Ga$_4$ScY in Immm, No. 71 | r2SCAN meta-GGA | interband contribution to ε$_2$ at 0.5 eV 14 | interband contribution to ε$_2$ at 0.75 eV 10 | interband contribution to ε$_2$ at 1 eV 9.8 | interband contribution to ε$_2$ at 1.25 eV 12 | interband contribution to ε$_2$ at 1.5 eV 20 | interband contribution to ε$_2$ at 2 eV 17